{"compound": "Y2BiScO6", "space_group": "R-3", "system": "(0001) surface", "method": "r2SCAN meta-GGA", "remark": "with the H2O split", "ΔE_ads of H2O [eV]": -0.57}
{"compound": "CeTh6ZrO16 (0001) surface", "space_group": "R-3m", "method": "r2SCAN meta-GGA", "ΔE_ads of H2O [eV]": -0.66}
{"compound": "CeHf7O16 (010) surface", "space_group": "P1", "method": "r2SCAN meta-GGA", "remark": "with the H2O split", "ΔE_ads of H2O [eV]": -1.70}
{"compound": "Mg2Te3O8 (001) surface", "space_group": "C2/c", "method": "r2SCAN meta-GGA", "ΔE_ads of H2O [eV]": -0.80}
{"compound": "monoclinic Y2O3", "space_group": "C2/m", "system": "(20-1) surface", "method": "r2SCAN meta-GGA", "remark": "with the H2O split", "ΔE_ads of H2O [eV]": -1.00}
{"compound": "Sr2BiScO6 (001) surface", "space_group": "P2_1/c", "method": "r2SCAN meta-GGA", "remark": "with the H2O split", "ΔE_ads of H2O [eV]": -1.82}
{"compound": "Ba5Sr2O5(O2)2", "space_group": "P-1", "system": "(12-1) surface", "method": "r2SCAN meta-GGA", "remark": "with the H2O split", "ΔE_ads of H2O [eV]": -1.74}
{"compound": "ZnSc3InGa4TiO15 (100) surface", "space_group": "C2", "method": "r2SCAN meta-GGA", "ΔE_ads of H2O [eV]": -0.65}
{"compound": "tetragonal barium dioxide (001) surface", "method": "r2SCAN meta-GGA", "ΔE_ads of H2O [eV]": -0.44}